DFT results

| compound | system | method | remark | E_elec(S = 1/2) − E_elec(S = 3/2) [eV] |
|---|---|---|---|---|
| gaseous MoOCl | name: chlorooxomolybdenum | B2GP-PLYP-D3(BJ)//ωB97X-D3(BJ) | the doublet is spin-contaminated, so the true gap may differ much | 0.46 |
| gaseous TaFCl | name: chlorofluorotantalum | PBE0-D3(BJ)//ωB97X-D3(BJ) | the doublet is spin-contaminated, so the true gap may differ much; a ground state's spin is unsure | 0.26 |
| gaseous PdS⁺ | quartet, cation of: palladium monosulfide | r2SCAN-D4//ωB97X-D3(BJ) | the doublet is spin-contaminated, so the true gap may differ much | 0.23 |
| gaseous OsF3 | name: osmium trifluoride | PBE0-D3(BJ)//ωB97X-D3(BJ) | the doublet is spin-contaminated, so the true gap may differ much | 0.39 |